C on S's site beside a vacancy of S across the layer in free-standing monolayer 2H-MoS2 | HSE (remark: such sites, shapes and spins missed their lab check) | net magnetic moment from spin at q = -1: 1 μB | C–Mo bond length to the nearest neighbor (q = -1): 1.95 angstrom | Bader charge of the C atom in charge state -1: -1.17 e
dissociative attachment of a free electron to PdOCl (gas phase, products PdO⁻ and Cl) | CCSD(T)//ωB97X-D3(BJ) (remark: not checked against measurements) | 0 K thermochemical threshold energy: 1.29 eV
In-Ga-Zn oxide (amorphous, 1:2:1 metal atomic ratio), Ga atom (with a share of the trapped electrons; neighbours O at 1.85, 1.92 and 1.97 Å; nearest metal Zn at 2.44 Å; 1.44 Å from the defect) at an O vacancy holding one H (charge -1; as H on metal; the missing O was bonded to 3 Ga; nearest metals Ga at 1.4 Å, Zn at 2.0 Å, Ga at 2.3 Å, Zn at 3.0 Å and Ga at 3.2 Å) | r²SCAN (remark: such values missed their lab check; a learned potential made the glass; metals trap two of the electrons, and in HSE06 such forms are almost never as stable as charge +1) | ⁷¹Ga quadrupolar coupling constant C_Q: -29.8 MHz | electric field gradient asymmetry parameter: 0.31
cyclo[CH(SiH)CHCHCHCH](a) → cyclo[CH(Si)CHCHCHCH](a) + H(a) step on a Mo3Si(110) slab with Si termination | r²SCAN+rVV10//rev-vdW-DF2 (remark: the same calculation in rev-vdW-DF2 missed its lab check; the top lies below the separated reactants or products) | transition-state energy relative to the adsorbed reactant: 0.18 eV
amorphous Si3N4 with 4.3 NH2 and 4.3 NH per nm², tricarbonyl(2,3-dimethylbutadiene)ruthenium adsorbed on a full inhibitor layer of acetic acid (bound by AcOH + NH2* → C2H3O2* + NH3; 4.3 per nm²), less one molecule per cell,, 1.16 nm² cell | transition-state theory on ωB97M-V//r²SCAN+rVV10 (remark: not checked against measurements; one patch of a glass that a learned potential made; the slab has a lower form; with estimated vibrations) | Arrhenius activation energy for molecular desorption (250 °C): 0.71 eV | log10 of the rate constant for non-dissociative desorption in s⁻¹ at 150 °C: 10.0 | log10 of the rate constant for non-dissociative desorption in s⁻¹ at 250 °C: 11.6 | log10 of the rate constant for non-dissociative desorption in s⁻¹ at 350 °C: 12.7
aqueous half-reaction [RuOF4(H2O)] + 2 H⁺ + 2 e⁻ ⇌ [RuF4(H2O)2] | ωB97M-V/SMD//B3LYP-D4 with 12 explicit outer waters (remark: the method's mean absolute error on like measurements is 0.19 V; spin-contaminated) | E⁰ vs. standard hydrogen electrode: 2.19 V
neutral Rb atom interacting with a neutral Cs atom in vacuum, pair energy minus the sum of the isolated-atom energies, lowest state found | scalar-relativistic ωB97M-V (remark: not checked against measurements) | pair interaction energy at an interatomic distance of 3.75 Å: -0.432 eV
amorphous SiO2 with 4.1×10¹⁴ OH/cm², reaction [C4H7O2]* + Ru(tmm)(CO)3 → [C4H7O2]Ru(tmm)(CO)2* + CO (Ru(tmm)(CO)3 = tricarbonyl(trimethylenemethane)ruthenium) at a full inhibitor layer of butanoic acid (bound by nPrCOOH + OH* → C4H7O2* + H2O; 3.4 per nm²), less one molecule per cell,, 1.45 nm² supercell | rev-vdW-DF2//r²SCAN+rVV10 (remark: not checked against measurements; one patch of a glass that a learned potential made; the separated products may be too high; the slab has a lower form) | overall energy change of reaction from isolated reactants to isolated products: 0.99 eV
ferroelectric LiNbO3 in R3c, Zr on Li's site | DD-RSH-CAM (remark: less sure for a partly filled d or f shell) | E(3+/2+) - E_VBM: 5.00 eV | E_CBM - E(3+/2+): 1.29 eV
Ru in P63/mmc, Ti-Ti pair (Ti on Ru's site), 96-site supercell, 4.19 Å apart, on lattice sites 4.27 Å apart, sharing 3 host neighbours | RPBE on rescaled r²SCAN geometries (remark: the same calculation in r2SCAN missed its lab check on indium's pairs in Cu and Ag) | E_bind (> 0 attractive, < 0 repulsive): -0.166 eV
rutile TiO2, (001) film clamped to the lattice of MoO2, space group I-4, the ideal rutile cell's axes a ≤ b | DFT-LDA (remark: the same calculation in PBEsol on the r2SCAN+rVV10 structure missed its lab check) | electronic contribution to the permittivity along a: 5.97 | ε∞ (E ∥ b): 5.97 | c-axis electronic dielectric constant: 8.05
CH3C(CH2)(CH3)N/Mo(111) adsorption system | optB88-vdW//rev-vdW-DF2 (remark: the same calculation in rev-vdW-DF2 missed its lab check) | formation energy (gas-phase references: CH4, NH3, H2): 1.80 eV